Simulation summary

Crystal; Space group; System; Theory; Remark; Result
β-Si3N4(0001) with 6.0 NH2 and 6.0 NH per nm²; -; "band of the rock of NH2 bonded to Si (mixed with the bend of CH bonded to two C and Ru; 2 modes per cell) at the reacting site after the step N-H* + RuCp2 → N-Ru(C5H5)* + CpH, 1.5 nm² cell"; rev-vdW-DF2; "such values missed their lab check in r2SCAN+rVV10; the product may have lower forms"; intensity-weighted band center in the harmonic approximation 889 1/cm
pristine (110) facet of Cu; -; ordered monolayer of the phosphonic acid C12H27O3P (R-PO(OH)2 → RPO3H* + ½ H2, R = dodecyl), 4.46 molecules per nm², 2 per cell; optB88-vdW on rev-vdW-DF2 geometries; "not checked against measurements; noisy by about 0.05 eV"; WF of the uncoated surface 4.75 eV
gallium phosphide (GaP); -; (Cd_Ga + Mg_Ga) complex, charge -1, spin 1/2, about Cs symmetry, nucleus: Mg with 4 P at 2.45 to 2.49 Å, part of the defect, 2.49 Å from the atom with the most spin; hybrid DFT (HSE06); the isotropic part lacks core polarization; "smallest-magnitude principal value of the ²⁵Mg hyperfine tensor 0.71 MHz; ²⁵Mg principal hyperfine coupling constant of intermediate magnitude 3.54 MHz; largest-magnitude principal value of the ²⁵Mg hyperfine tensor 3.56 MHz"
OH/H-terminated AlN(101̄0) (one OH on each surface Al, one H on each surface N); -; band of the antisymmetric Al-N stretch of NH bonded to three Al (9 modes per cell), 0.9 nm² cell; DFT-PBEsol; "not checked against measurements; rough, from few k-points"; per-cell infrared absorption intensity summed over x and y in the surface plane 2000 km/mol
4H-SiC; P63mc; interstitial Pt, 4H polytype, charge -1, spin 1/2, about C1 symmetry, nucleus: Si with 4 C at 1.84 to 1.89 Å, 2.98 Å from the atom with the most spin; hybrid DFT (HSE06); -; "atomic spin population (Voronoi partitioning) 0.014 electrons; site-projected net spin of s character (PAW sphere) 0.002 electrons; p-orbital spin population in the atom's PAW sphere 0.004 electrons; integrated d spin density inside the atomic PAW sphere 0.002 electrons"
MgO; Fm-3m; N on O's site next to N on O's site, in its lowest form at each charge; hybrid DFT (HSE06); "the supercell may bias an open shell's anisotropy; not checked against measurements"; "thermodynamic transition level ε(+2/-1) relative to the valence band maximum at a hydrostatic volumetric strain of -1.5% 2.270 eV; thermodynamic transition level ε(+2/-1) relative to the valence band maximum at a hydrostatic volumetric strain of +1.5% 2.345 eV; thermodynamic transition level +2/-1 above the valence band edge for -2% biaxial strain on (001), in the most stable defect orientation 2.203 eV; thermodynamic transition level +2/-1 above the valence band edge for +2% biaxial strain on (001), in the most stable defect orientation 2.374 eV; thermodynamic transition level (+2/-1) relative to the valence band maximum, uniaxial stress along [110] giving -1% strain, energetically preferred orientation 2.268 eV; thermodynamic transition level (+2/-1) relative to the valence band maximum, uniaxial stress along [110] giving +1% strain, energetically preferred orientation 2.308 eV"
the reaction Ni(tmeda)Cl2* + SiH3* → Ni(tmeda)Cl* + SiH3Cl* on Ni/Si-terminated NiSi(010) (axes b < a < c); -; tmeda: tetramethylethylenediamine; RPBE//rev-vdW-DF2; "this method puts whole depositions too far uphill; a pose with a barely broken bond is lower; may include a sideways shift of the top layer, which this method favours"; reaction energy with each species adsorbed separately -0.19 eV
rhombohedral LaAlO3; R-3c; Ca on La's site next to interstitial H, in its lowest form at each charge; DD-r2SCAN; "rough, as the host's stress is far from linear; the pair may not be bound; not checked against measurements"; "lowest principal value of the defect elastic dipole, q = -2, Fermi energy at the valence-band maximum (expansion positive) -3.3 eV; intermediate principal value of the elastic dipole tensor (positive = expansive) for charge state -2, Fermi level at the VBM 10.3 eV; largest eigenvalue of the defect force-dipole tensor at charge -2, with the Fermi level at the valence band edge (positive when the defect expands the lattice) 12.6 eV"
hafnium oxide (HfO₂); Pca2₁; (C_O + V_O) complex, charge +2, at a 3-fold site of O, C1 symmetry; DFT (r2SCAN); -; "C-O bond distance at the defect site 1.514 angstrom; total magnetic moment (spin contribution) 0 Bohr magnetons"
diffusion of the interstitial B along the coincidence interface of RuAl(110) with Ti-terminated TiN(111); -; matched at 13:21 surface cells, rotated by 11.3°, TiN strained by 1.7% and -1.2%; DFT (r2SCAN); "this method missed its lab check; an idealized interface"; "ΔEm ([001]) 2.04 eV; ΔEm ([11̄0]) 2.04 eV; lowest activation energy for migration along the boundary minus that in the bulk 0.67 eV; migration barrier in the easiest direction minus the bulk's, plus the segregation energy -0.38 eV"
reaction HfCpCl3* + H* → HfCl3* + CpH* on Hf/N-terminated HfN(100); -; -; harmonic transition-state theory on optB88-vdW//rev-vdW-DF2; "the same calculation in rev-vdW-DF2 missed its lab check on barriers; the saddle is only one stage's, and another may be higher; DFT didn't follow the whole path"; "log10 of the forward rate coefficient in s⁻¹ per surface site at 200 °C, for unit coverages of the reactants -2.8; log10 of the forward rate coefficient in s⁻¹ per surface site at 300 °C, for unit coverages of the reactants -0.1; log10 of the forward rate coefficient in s⁻¹ per surface site at 400 °C, for unit coverages of the reactants 1.9; log10 of the reverse rate coefficient in s⁻¹ per surface site at 300 °C, for unit coverages of the reacting species 9.5"
*AlH₂ → *AlH + *H on Ni₂Al₃(101̄1) (Al-terminated); -; -; r2SCAN+rVV10//rev-vdW-DF2; this method puts whole depositions too far uphill; reaction energy with each species adsorbed separately -0.20 eV
titanium aluminum nitride (TiAlN₂); I4₁/amd; Br diffusing interstitially, at rest Br takes a site of N and pushes that atom out, in the fastest direction, within the (001) plane; r2SCAN+rVV10 + harmonic transition-state theory on rescaled r2SCAN geometries and vibrations; "not checked against measurements; the small cell strains the interstitial, raising its energy; the small cell strains the saddle, raising its energy; one saddle of the network is mostly a move of host atoms, with an assumed prefactor; a lower path may have been missed; most of the impurity would be trapped at vacancies, so a measured diffusivity would be lower"; "log10 of the diffusion coefficient in m²/s at 100 °C -63.5; log10 of the diffusion coefficient in m²/s at 400 °C -38.6; log10 of the diffusion coefficient in m²/s at 800 °C -27.0; diffusion Ea (local Arrhenius slope, 400 °C) 4.14 eV; log₁₀[D₀/(m² s⁻¹)] at 400 °C -7.6"
interstitial Sn in Si-rich a-SiN:H (13 at.% H); -; charge +2, mean over cells' lowest sites; DFT (r2SCAN); the glass is a bond-switching model; total spin moment M_tot 0.0 Bohr magnetons
2H-MoS₂; -; (Re_Mo + Se_S) complex, 2H polytype, at the measured lattice, charge +1, atom: Re with 5 S at 2.38 Å and 1 Se at 2.50 Å, part of the defect; PBEsol ΔSCF on r2SCAN geometries; "such values missed their lab check, which had only other elements; the frozen core may make Re's shifts too large"; Re 4f core-level shift with respect to Re_Mo in the +1 charge state -0.09 eV
YF₃(010) + 1 YF₃ unit; -; reaction Y(acac)2* + F* + Hacac(g) → Y(acac)3* + HF(g) at the added Y atom (originally bonded to 6 F), 1.66 nm² cell; HSE06-D3(BJ)//r2SCAN+rVV10; not checked against measurements; reaction energy of the ligand's uptake -0.03 eV
near-interface Si dangling bond (two O and one Ge back-bonds) at SiO₂/Ge(001); -; 1.1 Å into the amorphous SiO2 from interface 2; hybrid DFT (HSE06); "one site in one model; one charge is only metastable; a nearby site is lower; a lower state of another sort isn't counted; this method missed its lab check"; "Ec − E(+1/0), Ge -0.55 eV; ε(+1/0) − E_VBM, a-SiO₂ 4.95 eV; energy from the +1/0 transition level up to the amorphous SiO₂ CBM 2.52 eV; Ec − E(0/-1), Ge -0.26 eV"
amorphous In-Ga-Zn oxide (In:Ga:Zn = 10:1:1); -; Zn atom (bonded to 4 O at 1.94 to 2.09 Å), defect-free, quenched sample 7; HSE06 on r2SCAN geometries; "such values missed their lab check; a learned potential made the glass"; electric quadrupole interaction constant C_Q(⁶⁷Zn) -19.3 MHz
MFM capacitor at V = 0 (film: Pca21 Hf₀.₅Zr₀.₅O₂ (001), both electrodes: Mo (110)); -; 8 cation planes thick, ordered alloy, bcc Mo strained to fit the film, abrupt single-domain model, polarization counted from cubic fluorite, with Nb in place of the metal of the electrode's first plane at its top interface; LDA on r2SCAN+rVV10 geometries; not checked against measurements; "ΦBn(P↑) − ΦBn(P↓), averaged over both interfaces 0.04 eV; energy difference between the two polarisation directions (upward minus downward) 0.33 J m⁻²"
V_O defect in amorphous Sn-Zn oxide, Sn/Zn = 1/2; -; mean over sites, Fermi level at the conduction band minimum, against ½O2; HISS; "a learned potential made the glass; not checked against measurements"; E_f (q = +2) 4.24 eV
the reaction N2O* → NO* + N* on Rh(111) precovered with 2.5 Me-amd per nm²; -; 1.57 nm² cell, Me-amd: N,N'-dimethylacetamidinate; rev-vdW-DF2; this method missed its lab check on clean surfaces' barriers; "transition-state energy relative to the adsorbed reactant 0.22 eV; activation energy of the reverse reaction from the separately adsorbed products 2.09 eV; saddle-point energy with respect to the gaseous reactant -0.67 eV"
gaseous Sn(hmds)(OH)⁺; -; doublet, cation of: (bis(trimethylsilyl)amido)(hydroxo)tin; ωB97X-D3(BJ); -; zero-point energy correction 6.599 eV
amorphous In-Ga-Zn oxide (In:Ga:Zn = 2:3:1); -; Ga atom (bonded to 4 O at 1.81 to 1.89 Å), defect-free, quenched sample 6; DFT (r2SCAN); "such values missed their lab check; a learned potential made the glass"; "⁷¹Ga quadrupolar coupling constant C_Q -22.1 MHz; EFG asymmetry parameter η 0.12"
wurtzite GaN with Be on 25% of the cation sites and Ge on 25% of the cation sites; -; stress-free, one quasi-random Ga24Be12Ge12N48 cell; r2SCAN+rVV10; not checked against measurements; "static dielectric constant perpendicular to c at fixed strain 10.04; static k value along c at fixed strain 11.00"